Simulation summary

Calculations on GaAl2As3 (Cm) with r2SCAN (remark: doubtful) yield an electron effective mass of 0.33 m_0. With MS0, we obtain for CaCu4As2 (P4_2/mnm) an average DOS within approximately ±0.4 eV of the Fermi level of 0.227 states/eV per atom. Calculations on Ag2CuAl2 (Imm2) with PBEsol yield a softest optical mode frequency at q = 0 (negative if unstable) of 91.87 1/cm. Calculations on a (010)-oriented Ti2NiAs surface (P2_1/m) (3.6 Å slab) with LDA yield a work function of 3.90 eV. With HSE06, we obtain for a (100)-oriented ordered Hg0.2Zn0.8Te surface (I-4m2) (4.4 Å slab) a mean nearest-neighbour (NN) spacing of 2.598 Å, a z_max − z_min of the slab's atomic positions of 2.877 Å and a minimum nearest-neighbour distance of 2.575 Å. Calculations on a neutral magnesium antisite on the aluminum site (MgAl) in CaMgAl4 (F-43m) (48-atom cell, chemical potentials of the pure elements) with PBEsol (remark: doubtful) yield a formation energy E_f of 0.20 eV. Calculations on a neutral Al vacancy in EuGa2Al2 (I4/mmm) (25-atom cell) with PBEsol yield an average DOS within approximately ±0.4 eV of the Fermi level of 1.165 states/eV per atom, a DOS spin polarization near E_F of 74.47 %, a total spin magnetic moment of the cell of 34.53 Bohr magnetons and a largest local spin magnetic moment μ_spin of 6.796 Bohr magnetons. With r2SCAN, we obtain for the (100) surface of YScCu (P4/nmm) (11.1 Å film) a mean nearest-neighbour (NN) spacing of 2.639 Å, a z_max − z_min of the slab's atomic positions of 9.072 Å and a minimum nearest-neighbour distance of 2.490 Å. With N12, we obtain for Co5NiPt2 (Amm2) (remark: doubtful: it includes the strain energy of another functional's geometry) a ΔE_mix vs. Cmmm Co5Pt3 and Cmmm Co5Ni3 of 0.600 meV per atom. Calculations on Cd substituting for In in CaLaZnIn (F-43m) (1 in 8) with r²SCAN+SOC (remark: doubtful: it includes the strain energy of another functional's geometry) yield an energy of substitution of 0.49 eV. Calculations on a lithium atom occupying an aluminum lattice site (LiAl) in 211 MAX phase Nb2AlC (1 in every 8 substituted) with HSE06 yield an average DOS within approximately ±0.4 eV of the Fermi level of 0.323 states/eV per atom. With r2SCAN, we obtain for In substituting for Mg in SrMgAu2Ga2 (P-3m1) (1 in 9) an a of 4.465 Å, a unit-cell edge length c of 7.458 Å, an avg. dopant–NN distance (12 neighbors) of 2.993 Å and an atomic volume change ΔΩ/Ω_0 of 0.164 %. With HSE06, we obtain for a (110)-oriented CaPtAs surface (Pmc2_1) (7.8 Å slab) an E_vac − E_CBM of 3.24 eV. Calculations on a sheet of In2Sb2Se3Te3 (P1) (1 layer) with r²SCAN+D3(BJ) (remark: doubtful: it includes the strain energy of another functional's geometry) yield a formation energy of -0.28 eV atom⁻¹. Calculations on Ir3Rh3Pt (R-3) with r2SCAN yield an a of 7.178 Å, a unit-cell edge length c of 13.31 Å, a crystal density of 18.13 g/cm3, a mean nearest-neighbour (NN) spacing of 2.691 Å and a minimum nearest-neighbour distance of 2.682 Å. Calculations on a neutral gold antisite on the lanthanum site (AuLa) (7-fold site) in La4Au2Ag3 (P-3m1) (36-atom supercell) with r2SCAN yield an average DOS within approximately ±0.4 eV of the Fermi level of 0.706 states/eV per atom. With WC, we obtain for a neutral In vacancy (site 3 of 3) in Mg4AgIn5 (P4/mmm) (40-atom cell, from the pure elements) (remark: doubtful: it includes the strain energy of another functional's geometry) a formation energy E_f of 1.06 eV. With r2SCAN, we obtain for BaSeP2O8 (C2/m) an avg. distance from P to its 4 NNs of 1.541 Å. Calculations on a (110)-oriented YAlSi surface (I4_1md) (7.2 Å slab) with HSE06 yield a work function of 3.88 eV. Calculations on a neutral titanium antisite on the iridium site (TiIr) in Ti3Ir (Immm) (supercell of 36 atoms, under titanium-rich conditions) with r²SCAN+SOC (remark: doubtful: it includes the strain energy of another functional's geometry) yield a formation energy E_f of 0.35 eV. Calculations on the neutral scandium vacancy (VSc) in Sc6Al2CO (Fm-3m) (30-atom cell, chemical potentials of the pure elements) with MACE-MPA-0 (machine-learned potential) yield a formation energy E_f of 2.50 eV. Calculations on Ti2WC2 (R3m) with HSE06 yield a bulk elastic modulus of 267 GPa. Calculations on a (110)-oriented Mg5Rh4In surface (P4/mmm) (4.4 Å slab) with HISS yield a calculated energy gap of 0.00 eV. Calculations on Ta3V2Mo3 (Immm) with PBEsol (remark: without LO-TO splitting) yield a highest Γ-point phonon frequency of 282 1/cm.